According to r2SCAN+U, calcium zinc nickel oxide (CaZn7Ni8O16) (R-3m, #166) (temperature: 300) (remark: without scattering by spins) has a lattice thermal conductivity in its best direction at 300 K by the Boltzmann equation in r2SCAN+U of 7.32 W/(m K), a mean lattice thermal conductivity with one isotope of each element at 300 K by the Boltzmann equation in r2SCAN+U of 7.25 W/(m K), a lattice thermal conductivity along a at 300 K by the Boltzmann equation in r2SCAN+U of 7.11 W/(m K), a lattice thermal conductivity along b at 300 K by the Boltzmann equation in r2SCAN+U of 7.11 W/(m K) and a lattice thermal conductivity along c at 300 K by the Boltzmann equation in r2SCAN+U of 7.32 W/(m K). According to r2SCAN+U, barium tungsten oxide (BaW2O6) (C2/m, #12) (temperature: 300) (remark: without scattering by spins) has a lattice thermal conductivity in its best direction at 300 K by the Boltzmann equation in r2SCAN+U of 4.38 W/(m K), a mean lattice thermal conductivity with one isotope of each element at 300 K by the Boltzmann equation in r2SCAN+U of 3.55 W/(m K), a lattice thermal conductivity along a at 300 K by the Boltzmann equation in r2SCAN+U of 4.01 W/(m K), a lattice thermal conductivity along b at 300 K by the Boltzmann equation in r2SCAN+U of 4.38 W/(m K) and a lattice thermal conductivity along c at 300 K by the Boltzmann equation in r2SCAN+U of 2.21 W/(m K).